First-principles data

Compound  Symmetry  Case  Functional  Remark  Result
Y3Rh2Ag  P4/mmm  +0.75% biaxial strain in the (001) plane  HSE06  without LO-TO splitting  maximum zone-center phonon frequency (no LO-TO splitting) 195 1/cm
Ga₂AgY₃  P4/mmm  keeping the Sc₃AgGa₂ lattice  PET-OMat-S (machine-learned potential)  doubtful: it relaxed to a cell whose proportions differ from the given one's by over 8%  lowest ω_opt(Γ) (< 0 if imaginary) 94.20 1/cm
InAgTeSe  P1  -  r2SCAN  -  ΔHf -0.35 eV/atom
GaIn₂Na₃O₆  P3̄1m  -  evGW0@r2SCAN  -  theoretical minimum direct band gap 4.330 eV
GeSiS2Se2  C2  -  r2SCAN  -  isotropic aggregate VS 2.186 km/s; elastic Debye temperature θD 245.4 K
ordered In₀.₄Ga₀.₆Sb₀.₆As₀.₄  R3m  -  N12-SX  -  theoretical band-gap energy 0.00 eV
Cd3ZnS2Te2  Pmm2  -  PBEsol+D3(BJ)  -  me* 0.07 m₀
ordered Cd₀.₆Mg₀.₄Se₀.₂Te₀.₈  I4̄m2  at p = 4 GPa  MGGAC  -  theoretical minimum direct band gap 2.654 eV